Computed values

gas-phase electron-impact dissociative ionization e + GeCl<sub>2</sub>(NH<sub>3</sub>) → GeCl(NH<sub>3</sub>)⁺ + Cl + 2e / PBE0-D3(BJ)//ωB97X-D3(BJ) (remark: not checked against measurements) / thermochemical threshold energy at 0 K: 10.44 eV
dissociative electron attachment to gas-phase CrO<sub>2</sub>Br<sub>2</sub> yielding Br⁻ and CrO<sub>2</sub>Br / r2SCAN-D4//ωB97X-D3(BJ) (remark: not checked against measurements; the double hybrid and the other functionals disagree) / thermochemical threshold energy at 0 K: -0.46 eV
gas-phase electron-impact dissociative ionization e + TaCl<sub>3</sub>Br<sub>2</sub> → TaCl<sub>3</sub>Br⁺ + Br + 2e / B2GP-PLYP-D3(BJ)//ωB97X-D3(BJ) (remark: not checked against measurements) / thermochemical threshold energy at 0 K: 10.04 eV
dipolar dissociation (DD) channel e⁻ + HfOI<sub>2</sub> → O⁻ + [HfI<sub>2</sub>]⁺ + e⁻ (gas phase) / B2GP-PLYP-D3(BJ)//ωB97X-D3(BJ) (remark: not checked against measurements) / thermochemical threshold energy at 0 K: 13.30 eV